DFT results

Formula & Space group & Method & Formation energy [eV per atom] \\
\hline
ordered Mg0.75Zn0.25Se & I-42m, tetragonal & r2SCAN & -1.3 \\